We ran GGA-PBEsol on lead aluminum hafnium oxide (PbAl2HfO6) (Amm2) and found that its volume is 11.1 Å³ per atom. We ran GGA-PBEsol on Sc2SbS (Pmmn) and found that its bulk modulus is 83 GPa.